Pt₅Al [Cmmm] by r²SCAN → density 18.58 g/cm³, mean distance to the nearest neighbour 2.713 Å, lattice constant a 3.901 Å, lattice constant b 11.71 Å, lattice constant c 3.923 Å, mean distance from the Al site to its 12 nearest neighbours 2.739 Å
CdPbGeO₄ [Pmc2₁], +1.6% isotropic strain within the (100) plane by HSEsol+SOC → volume 13.8 Å³/atom
Ta₃W₆NbNi₂ [Immm] by PBEsol → theoretical band gap 0.00 eV
AlGaSb₂ [P4̄m2] by r²SCAN → highest zone-centre vibration of the computed cell 329.6 cm⁻¹, energy of mixing from GaSb and AlSb in the F-43m structure 4.106 meV/atom